Calculated properties

In4Sb2Te9 (C2/m) | rev-vdW-DF2 | E_form: -0.20 eV atom⁻¹